Computed values

[RPBE//r2SCAN+rVV10] (100)-oriented HfF₄ surface, reaction Hf* + 4 F* + 2 CH3OH(g) → Hf vacancy + HfF2(OCH3)2(g) + 2 HF(g) at a top Hf atom (originally bonded to 6 F), surface area of 1.52 nm² per cell (remark: r2SCAN+rVV10 missed its lab check on which materials etch): overall reaction energy per atom removed = 1.72 eV
[DFT-PBEsol] O-substituted wurtzite AlN (anion-site fraction 6.25%) with compensating cation vacancies (cation-site fraction 2.08%), -3% biaxially strained (0001) film, modeled with a cell of Al₄₇N₄₅O₃ (remark: the same calculation in r2SCAN+rVV10 missed its lab check): electromechanical coupling kt² = 3.1 %
[DFT (r2SCAN)] diamond cubic silicon (space group #227), substitutional boron atom complexed with hydrogen in an interstitial position, charge 0, C3v symmetry, local vibrational mode: the highest of 3, an asymmetric B-H-Si stretch: share of the mode's kinetic energy (on the defect's H) = 0.98, angle of the motion from a ⟨111⟩ direction (for the defect's H) = 1 degrees
[ωB97M-V/SMD//B3LYP-D4 with no outer waters] [Cu(C₄H₅NO₄)(H₂O)]⁻ in aqueous solution, distorted T-shaped, singlet, ligand bound by 1 amine N and 1 carboxyl O; ligand, in any protonation state: iminodiacetate: Wiberg bond order from Cu to the ligand's carboxyl O = 0.21, Wiberg bond order from Cu to the ligand's amine N = 0.07, Wiberg bond order from Cu to water = 0.18